{"formula": "tetragonal rutile SnO2", "case": "-1.5% uniaxial strain along [001]", "xc": "GGA-PBE", "mean transverse strain [%]": 0.552}